Calculated properties

| formula | symmetry | case | functional | two-signed thermoelectric power at T = 600 K [μV K⁻¹] |
|---|---|---|---|---|
| Bi2Te2Se | R-3m | temperature: 600, bands: hse06, doping: 19 | Boltzmann transport in two models of scattering (r2SCAN's bands fitted to HSE06's, with spin-orbit coupling) | -15 |